r2SCAN predicts that tetragonal NbNi14Sc (space group P4/mmm) has a states at the Fermi level of 1.05 per eV per atom.
r2SCAN gives hexagonal C2GaSTa4 (space group P-6m2) a states at the Fermi level of 0.30 per eV per atom.
r2SCAN gives rhombohedral Li5Na2Sn4 (space group R-3m) a states at the Fermi level of 0.20 per eV per atom.
r²SCAN+rVV10 predicts that orthorhombic Na3PoS2 (space group Ibam) has a states at the Fermi level of 0.38 per eV per atom.
r2SCAN predicts that HfNi12Ga3 (space group P4/mmm) has a states at the Fermi level of 0.56 per eV per atom.
r2SCAN predicts that tetragonal ordered Ta0.375Nb0.625 (space group P4/mmm) has a states at the Fermi level of 1.40 per eV per atom.
r2SCAN predicts that monoclinic AgPdZn4 (space group C2/m) has a states at the Fermi level of 0.24 per eV per atom.
r2SCAN gives tetragonal Ir12TaTi3 (space group P4/mmm) a states at the Fermi level of 0.55 per eV per atom.